derived from AMSET without the carriers' screening of phonons (r2SCAN's bands fitted to HSE06's, with spin-orbit coupling), and from the phonons' Boltzmann equation (r2SCAN) gives Mg<sub>2</sub>Cu<sub>3</sub>SbO<sub>6</sub> (R-3c) a peak figure of merit with electrons at 900 K for the lattice scaled from 300 K of 0.090.